DFT results

Crystal; Space group; Case; Method; Remark; Result
Sr4O(SeO3)Se2; Pm, monoclinic; V(Sr), Wyckoff 2c, x = 0.75, y = 0.28, z = 0.5, in the chemical potential limit that most favors the defect; r²SCAN with HSE06 band edges; further charges may be stable; "formation energy with Fermi level at valence band top (charge +2) 2.41 eV; formation energy with Fermi level at valence band top (charge 0) 1.68 eV; formation energy with Fermi level at valence band top (charge -1) 3.22 eV; formation energy with Fermi level at valence band top (charge -2) 4.37 eV"
C12H12BN8Tl; P-1; (-111) surface, ending in N (out of C2N2H) over H (out of C2H), CH (out of CH2), C, H, H (out of CH2), 2 H, 2 C (out of C2H), C2NH (out of C2N2H) and N, from the bulk band edges; r²SCAN+rVV10; -; electron affinity 2.10 eV
La2O2Te; I4/mmm; Mg on La's site; DD-RSH-CAM; -; "transition level above valence band (0/-1) 0.02 eV; transition level below conduction band (0/-1) 3.04 eV"
(11-20)-oriented Sc6MoO12 surface; R-3, rhombohedral; terminated by Sc over O, O, Sc and O; r²SCAN; -; surface energy 1.29 J/m2